{"formula": "GaH2(BH4)", "sg": "C2/c", "xc": "DFT-HSE06", "calculated energy band gap [eV]": 6.2}
{"formula": "CaMgSb2", "sg": "Pnma", "xc": "r²SCAN+rVV10", "Sb 5s PDOS per atom integrated over occupied states": 1.8, "centroid of the occupied Sb 5s PDOS (E_F = 0) [eV]": -9.31, "Sb 5p PDOS per atom integrated over occupied states": 4.3, "centroid of the occupied Sb 5p PDOS (E_F = 0) [eV]": -2.60}